orthorhombic BaGa<sub>2</sub>Te<sub>4</sub> (Cccm, #66) by r2SCAN+rVV10 => hole mass (along b) 0.68 m_e, hole mass (along a) 0.75 m_e, hole mass (along c) 0.95 m_e